First-principles data

Q: What does HSE06+D3 give for HBr phase III (under 1 GPa)?
A: The longest center-to-vertex distance in the H coordination polyhedron is 1.443 angstrom and the volume strain ε_V is -15.03 %.

Task: estimate the DFT-PBEsol result for CsHF [C2/m] (uniaxially strained by +0.75% along [100]).
Answer: longest center-to-vertex distance in the H coordination polyhedron 0.773 angstrom and average transverse strain -0.137 %

Task: estimate the HSE06+D3 result for SnH4 [C2/c].
Answer: longest center-to-vertex distance in the H coordination polyhedron 1.705 angstrom

Task: estimate the HSE06+D3 result for GeH3Cl [Cmc21] (under 6 GPa).
Answer: longest center-to-vertex distance in the H coordination polyhedron 1.501 angstrom and volume strain ε_V -28.71 %

Q: What does DFT-r2SCAN give for Au2HPS4 [P1]?
A: The longest center-to-vertex distance in the H coordination polyhedron is 1.351 angstrom.

Task: estimate the DFT-r2SCAN result for Na3HF2 [Immm] (uniaxially strained by +1.6% along [001]).
Answer: longest center-to-vertex distance in the H coordination polyhedron 2.371 angstrom and average transverse strain -0.341 %

Task: estimate the r2SCAN+D3(BJ) result for H4SnP2F2 [C2/m] ((001)-plane biaxial strain: -3%).
Answer: longest center-to-vertex distance in the H coordination polyhedron 1.412 angstrom and perpendicular strain ε_⊥ along the (001) normal 3.535 %

Task: estimate the DFT-r2SCAN result for HfSeH2 [Pmn21].
Answer: longest center-to-vertex distance in the H coordination polyhedron 2.167 angstrom

Q: What does DFT-HSE06 give for LiHSe [Cc] (-1.6% uniaxial strain along [001])?
A: The longest center-to-vertex distance in the H coordination polyhedron is 1.467 angstrom and the average transverse strain is 0.418 %.

Q: What does DFT-HSE06 give for ordered Cs0.5Rb0.5HS [Pm] ((100)-plane biaxial strain: +0.75%)?
A: The longest center-to-vertex distance in the H coordination polyhedron is 1.344 angstrom.

Q: What does DFT-r2SCAN give for SrCuH3 [Cmc21] (under 2.5 GPa)?
A: The longest center-to-vertex distance in the H coordination polyhedron is 1.660 angstrom and the volume strain ε_V is -4.993 %.